Calculated properties

loss of one H atom from adsorbed CH3CH2I to the Ru(0001) surface, leaving CH3CHI* and H*, at a CO precoverage of 9.8 per nm², periodic surface cell of 1.02 square nanometres
functional: RPBE//rev-vdW-DF2
remark: an adsorbed state may be short-lived; further bonds break past the saddle
reverse activation barrier from the separately adsorbed products: 0.31 eV